Simulation summary

triclinic Hf₂Sn₂TeS₃Se₄ [P1, no. 1]
functional: r²SCAN
average distance from Te to its 2 nearest neighbors: 2.740 Å

monoclinic Tl₄Ga₄Se₂TeS₅ [Pm, no. 6]
functional: GGA-PBEsol
average distance from Te to its 2 nearest neighbors: 2.624 Å
average distance from S to its 2 nearest neighbors: 2.328 Å

monoclinic Ag₂As₂S₃Te₃ [Cm, no. 8]
functional: GGA-PBEsol
average distance from Te to its 2 nearest neighbors: 2.725 Å

monoclinic Ga₂Te₃ (digallium tritelluride) [Cc, no. 9]
functional: GGA-PBE
average distance from Te to its 2 nearest neighbors: 2.665 Å